First-principles data

Compound	Space group	System	Functional	Remark	Result
monoclinic S3 Sn8 Te5	Cm	-	rev-vdW-DF2	-	ΔH_f -0.4 eV/atom
δ-Cr	-	substitutional silicon dopant (Si_Cr) (14-fold site), 1 in every 32 substituted	DFT-r2SCAN	-	cell length a 4.509 Å; mean dopant-site bond length (CN = 14) 2.621 Å; volume change per atom -0.001 %
monoclinic Al5 Cd1 Ga5 O16	Cm	neutral oxygen vacancy defect (Vac_O) (site 8 of 12), cell size N_atoms = 27	DFT-r2SCAN	-	mean outward relaxation of the nearest neighbours around the defect -0.157 Å; maximum displacement of a host atom from its unrelaxed position 0.966 Å
CaIn2Ir4Sn4	-	(001) film, about 14 Å thick (on the ordered crystal's own axes)	HSE12	-	work function 4.8 eV
orthorhombic Nb3 Pd1	Cmmm	(010)-oriented surface, 8.7 Å thick layer	DFT-r2SCAN	-	near-Fermi-level density of states (DOS, window half-width ≈ 0.2 eV) 1.000 states/eV per atom
Al2BPAs2	P3m1	(11-20) surface, 5.6 Å film	HISS+SOC	doubtful: it includes the strain energy of another functional's geometry	surface formation energy 0.5 J m⁻²
tetragonal C2 Mg1	P4₂/mnm	(100)-oriented surface, 15.7 Å thick layer	vdW-DF3-opt1	-	electron affinity 4.5 eV
Mg6La2Ge3	P-62m	(10-10) surface, 7.1 Å film	DFT-HSE06	doubtful	near-Fermi-level density of states (DOS, window half-width ≈ 0.2 eV) 0.282 states/eV per atom